Simulation summary

DFT (r2SCAN) gives Ag5BiF8 (I-4m2) an average volume per atom of 15 Å^3/atom.